Calculated properties

## near-interface F-decorated C_Si defect in the polar-face SiO$_{2}$/4H-SiC stack, 3.2 Å into the 4H-SiC from interface 1, the Si face, (0001), of 4H-SiC against SiO2
HISS results
remark: one site in one model; includes a wider rearrangement of the stack; its depth differs with its charge; the same calculation in HSE06 missed its lab check
(+3/+1) charge transition level above the VBM of 4H-SiC: 0.73 eV